{"compound": "GaN channel with an amorphous Sn₀.₈Ga₀.₂O₁.₉ dielectric", "method": "DFT (r2SCAN)", "remark": "a learned potential made the glass", "insulator density [g/cm³]": 5.92, "insulator's optical permittivity": 4.00}
{"compound": "4H-SiC channel with an amorphous Hf₀.₆Nb₀.₄O₂.₂ dielectric", "method": "DFT (r2SCAN)", "remark": "a learned potential made the glass", "insulator density [g/cm³]": 6.23, "insulator's optical permittivity": 3.92}